ZrMoCN (P3m1), +1.5% shear strain between [0001] and [11-20]; MACE-MPA-0 (machine-learned potential); E_strained − E_unstrained 0.676 meV atom⁻¹; shearing stress 1.242 GPa
BaSrHf₂O₆ (Cmmm, #65), under uniaxial strain of -0.75% in the [100] direction; MACE-MPA-0 (machine-learned potential); E_strained − E_unstrained 0.620 meV atom⁻¹; applied uniaxial stress (σ > 0 for tension) -1.828 GPa
SnSSe (C2/m, #12), under uniaxial strain of +0.5% in the [010] direction; PET-OMAD-S+D3(BJ) (machine-learned potential); E_strained − E_unstrained 0.152 meV atom⁻¹; applied uniaxial stress (σ > 0 for tension) 0.439 GPa
Ni₃Ag₂CuSn₂ (Pmm2, #25), (001)-plane biaxial strain: +2%; MACE-MPA-0 (machine-learned potential) (remark: doubtful: it relaxed to a cell whose proportions differ from the given one's by over 8%); E_strained − E_unstrained 0.775 meV atom⁻¹; average in-plane stress (tensile positive) 0.371 GPa